Calculated properties

With HSE06 with spin–orbit coupling, we obtain for the InAs–AlSb heterointerface, pseudomorphic on InAs(110) a conduction band offset ΔE<sub>c</sub> (positive if lower in InAs) of 1.34 eV, a valence band offset ΔE<sub>v</sub> (positive if lower in AlSb) of -0.277 eV, a calculated band gap E<sub>g</sub> of InAs of 0.300 eV and a calculated band gap E<sub>g</sub> of AlSb of 1.36 eV. Experimentally, the interface of AlSb with InAs has a conduction band offset of 1.35 eV (AlSb's edge is the higher, 300 K) and a valence band offset of 0.13 eV (AlSb's edge is the higher, (001) face).